## Ge2SbGaTe5 (P3m1, #156), ε_biax = -1.5% in the (0001) plane
rev-vdW-DF2 results
strain normal to the (0001) plane: 1.616 %

## CoNi3Si4 (R3, #146), ε_biax = -1% in the (0001) plane
PBEsol results
strain normal to the (0001) plane: 0.938 %

## Nb5P6 (P63/mcm), +1.5% biaxial strain in the (0001) plane
PBEsol results
strain normal to the (0001) plane: -1.274 %

## Ag2InSn (P3m1, #156), ε_biax = -2% in the (0001) plane
PBEsol results
strain normal to the (0001) plane: 2.036 %

## KSrCO3F (P-6m2, #187), ε_biax = +2% in the (0001) plane
PBE results
strain normal to the (0001) plane: -0.710 %

## HfTiS4 (P-3m1, #164), ε_biax = -2% in the (0001) plane
PBE+D3(BJ) results
strain normal to the (0001) plane: 0.674 %

## Cu2InGaO4 (P-3m1, #164), ε_biax = +1.2% in the (0001) plane
PBEsol results
strain normal to the (0001) plane: -0.646 %

## BaAg2Ga (R-3m, #166), ε_biax = +0.5% in the (0001) plane
PBEsol results
strain normal to the (0001) plane: -0.339 %